formula & space group & system & functional & remark & result \\
\hline
bare MgO(100) & - & surface Mg atom (bonded to 5 O, and to F of the adsorbate; 2.2 Å below the adsorbate-free surface's top heavy atom) beside reacted CF2 (split into CO (with O from the slab, on Mg) and 2 × F (on Mg)), coverage 0.71 per nm² & r²SCAN on r²SCAN+rVV10 geometries & other products may be lower & Bader charge of Mg (ground state) 1.67 e; Bader charge of Mg (with the core hole, counting its charge) 2.29 e \\
alpha-quartz silicon(IV) oxide & P3_221, trigonal & Ge substitutional on Si next to a Mg substitutional on Si, charge -2, atom: Mg with 4 O at 1.88 to 1.92 Å, part of the defect & r2SCAN & - & Bader charge of Mg (ground state) 1.67 e \\
excess Mg atom dissolved in OSG (SiCOH) with 1 methyl : 3 Si & - & q = +2, mean over supercells & r2SCAN & the glass is a bond-switching model & Bader charge of Mg (at the transition state of migration) 1.78 e; net spin moment (at the transition state of migration) 0 μB; distance from Mg to its nearest atom (at the transition state of migration) 2.02 Å; strain energy of the glass (at the transition state of migration) 2.42 eV \\